First-principles data

Within r²SCAN+rVV10, As (space group R-3m) is found to have a heat of formation of 0.01 eV/atom. In experiments on As (yellow), the formation enthalpy is 14.6 kJ/mol, or 0.151 eV/atom (relative to gray arsenic). aluminum monofluoride (space group #143) (no spin) was studied in r2SCAN, where its heat of formation equals -2.47 eV/atom. Ag<sub>3</sub>InHfO<sub>5</sub> (space group #12) was studied in r2SCAN, where its heat of formation equals -1.62 eV/atom. Within r2SCAN, InSi<sub>6</sub> (space group #63) is found to have a heat of formation of 0.20 eV/atom. Pa<sub>2</sub>GaAs (space group #63) was studied in r2SCAN, where its heat of formation equals -0.67 eV/atom. Within r2SCAN, titanium orthosilicate (space group #88) is found to have a heat of formation of -3.00 eV/atom. InGaS (space group #156) was studied in r²SCAN+rVV10, where its heat of formation equals -0.32 eV/atom. Within r2SCAN, Zr2AuIn2 (space group I41/amd) is found to have a heat of formation of -0.36 eV/atom.